DFT results

With r2SCAN meta-GGA, we obtain for MgZn4InAlO8 [R3m] a heat of formation of -2.11 eV per atom.
With r2SCAN meta-GGA, we obtain for Sn2CaBaTe2O12 [No. 4] a heat of formation of -1.90 eV per atom.
With r²SCAN+rVV10, we obtain for K11Bi5O12 [Cm] a heat of formation of -1.48 eV per atom.
With r²SCANh, we obtain for Ta3FeBi2O12 [No. 7] a heat of formation of -2.45 eV per atom.
With r2SCAN meta-GGA, we obtain for Zn2MgY [No. 225] a heat of formation of -0.37 eV per atom.
With HSE06+D3, we obtain for KInBr2 [Cmcm] a heat of formation of -1.30 eV per atom.
With r2SCAN meta-GGA, we obtain for Ti3C2S [No. 194] a heat of formation of -1.28 eV per atom.
With r²SCAN+U, we obtain for trirutile Fe2LiF6 [No. 102] a heat of formation of -2.74 eV per atom.
With r2SCAN meta-GGA, we obtain for Al4CaAs4 [No. 164] a heat of formation of -0.70 eV per atom.
Calculations on Cu6BaO4 [No. 52] with r²SCAN+U yield a heat of formation of -1.02 eV per atom.
With r²SCAN+U, we obtain for Ni2Er3Sb3O14 [No. 5] a heat of formation of -2.46 eV per atom.
Calculations on TiYSi [No. 129] with r²SCAN+rVV10 yield a heat of formation of -0.75 eV per atom.
With r²SCAN+rVV10, we obtain for BaBS3 [P1] a heat of formation of -1.28 eV per atom.
With r2SCAN meta-GGA, we obtain for Mo2NbTaC2N2 [No. 25] a heat of formation of -0.72 eV per atom.
Calculations on C12H14BN [No. 1] with r²SCAN+D4 yield a heat of formation of 0.04 eV per atom.
With r²SCAN+rVV10, we obtain for BiTl [No. 187] a heat of formation of 0.09 eV per atom.